Computed values

Co-for-Al substitution at the CSL interface of Al3Sc(111) and WC-type TaN(0001) (N-terminated), solute on the most open Al site, one per 0.87 nm², 1:4 cell match, 0° rotation, TaN strain -1.6% and -1.6% / r2SCAN (remark: not checked against measurements; an idealized interface, with no sites tried inside the TaN) / solute segregation energy, referenced to a substitutional site in bulk Al3Sc (negative values favour segregation) -0.07 eV
P-for-Al substitution at the Al3Sc(111)‖3C-SiC(111) (Si-terminated) coincidence interface, A = 1.16 nm² per solute, coincidence lattice of 4:13 surface meshes, azimuthal rotation 13.9°, SiC strained by 4.1% and 4.1% / r2SCAN (remark: not checked against measurements; an idealized interface, with no sites tried inside the SiC) / lowest segregation energy, referenced to a substitutional site in bulk Al3Sc (negative values favour segregation) -1.11 eV
Mn in place of Sc at the Σ11 (113)[1-10] symmetric tilt boundary of an L1_2 Al3Sc bicrystal, Sc-site substitution at the site of greatest compression, GB area per solute 1.11 nm² / r2SCAN (remark: not checked against measurements) / solute segregation energy, referenced to a substitutional site in bulk Al3Sc (negative values favour segregation) -0.04 eV